When a sheet of Pt2SSe3 (+1% biaxial strain in its plane) is calculated with DFT (LDA) (remark: doubtful), the ionization potential (IP) is 5.60 eV.

We ran DFT-PBEsol on an ultrathin sheet of silver iodide (AgI) and found that its ionization potential (IP) is 5.56 eV.

When an ultrathin sheet of ordered W₀.₅Mo₀.₅O₃ (biaxially strained in plane by +0.8%) is calculated with HSE06@PBE (remark: doubtful), the ionization potential (IP) is 9.31 eV.

We ran revPBE on an ultrathin sheet of ordered PbS₀.₅Se₀.₅ and found that its ionization potential (IP) is 4.47 eV.

When a sheet of CdNiCl4 is calculated with DFT-PBEsol, the ionization potential (IP) is 6.77 eV.

We ran WC on an ultrathin sheet of ZrSSe (biaxially strained in plane by +1.6%) (remark: doubtful) and found that its ionization potential (IP) is 5.88 eV.

When a sheet of Bi2OSe2 is calculated with DFT-PBEsol, the ionization potential (IP) is 5.35 eV.

When an ultrathin sheet of gold(I) bromide (AuBr) is calculated with PBEsol+SOC, the ionization potential (IP) is 5.79 eV.

When an ultrathin sheet of AsTeCl is calculated with DFT-r2SCAN, the ionization potential (IP) is 6.08 eV.

We ran DFT-PBEsol on an ultrathin sheet of GeSb₂SeTe₃ (remark: doubtful) and found that its ionization potential (IP) is 4.72 eV.

When an ultrathin sheet of VReSe₂S₂ (uniaxial ΔL/L_0 = -1% along the in-plane direction orthogonal to a shortest lattice vector) is calculated with PW91 (remark: doubtful), the ionization potential (IP) is 5.30 eV.

We ran DFT-PBE on an ultrathin sheet of germanium monosulfide (GeS) (+0.75% uniaxial strain along the shortest lattice vector) and found that its ionization potential (IP) is 5.10 eV.

We ran DFT-HSE06 on a sheet of GeSe and found that its ionization potential (IP) is 4.41 eV.

We ran DFT (LDA) on an ultrathin sheet of MoSTe (remark: doubtful) and found that its ionization potential (IP) is 5.74 eV.

We ran vdW-DF-cx on a sheet of PbSn3O4 (remark: doubtful) and found that its ionization potential (IP) is 5.05 eV.

We ran DFT-PBEsol on an ultrathin sheet of WSTe (remark: doubtful) and found that its ionization potential (IP) is 4.43 eV.

We ran DFT-PBE on a sheet of SnGePCl and found that its ionization potential (IP) is 5.48 eV.

We ran DFT-r2SCAN on a sheet of BiTeI (+1% biaxial strain in its plane) (remark: doubtful) and found that its ionization potential (IP) is 6.28 eV.

We ran RPBE on a sheet of Bi3SbTe6 and found that its ionization potential (IP) is 5.20 eV.

We ran DFT (LDA) on an ultrathin sheet of ordered Hf₀.₅Zr₀.₂₅Ti₀.₂₅NBr (biaxially strained in plane by +0.75%) (remark: doubtful) and found that its ionization potential (IP) is 6.60 eV.

We ran DFT (LDA) on a sheet of BiAs5Se2Te7 and found that its ionization potential (IP) is 5.26 eV.

We ran DFT-PBE on an ultrathin sheet of GeBi₂S₂Te₂ (uniaxial ΔL/L_0 = +1.6% along the in-plane direction orthogonal to a shortest lattice vector) (remark: doubtful) and found that its ionization potential (IP) is 5.63 eV.

We ran DFT-PBEsol on a sheet of CaCl2 and found that its ionization potential (IP) is 8.17 eV.

We ran HSE06@PBE on a sheet of Sn2SeTe (+2% biaxial strain in its plane) and found that its ionization potential (IP) is 4.63 eV.

We ran DFT-PBEsol on an ultrathin sheet of chromium thiophosphate (CrPS₄) (biaxially strained in plane by -0.5%) and found that its ionization potential (IP) is 5.62 eV.

When an ultrathin sheet of cadmium iodide (CdI₂) is calculated with DFT (LDA), the ionization potential (IP) is 6.60 eV.

When an ultrathin sheet of thallium(I) sulfide (Tl₂S) is calculated with WC, the ionization potential (IP) is 4.74 eV.

We ran vdW-DF-C09 on an ultrathin sheet of phosphorus (P) (biaxially strained in plane by -0.8%) and found that its ionization potential (IP) is 4.95 eV.

When an ultrathin sheet of Zn₂NBr (biaxially strained in plane by -2%) is calculated with DFT-PBE (remark: doubtful), the ionization potential (IP) is 4.01 eV.

We ran rSCAN on an ultrathin sheet of ordered GaTeCl₀.₅I₀.₅ (biaxially strained in plane by +3%) (remark: doubtful) and found that its ionization potential (IP) is 6.57 eV.

When a sheet of PbCl2 is calculated with DFT (LDA), the ionization potential (IP) is 7.31 eV.

When a sheet of BiScSe2Te is calculated with DFT-PBEsol, the ionization potential (IP) is 5.95 eV.